First-principles data

1. chalcopyrite CdSb2Sn, (110) face, 9.2 Å film: HISS+SOC electron affinity χ 4.29 eV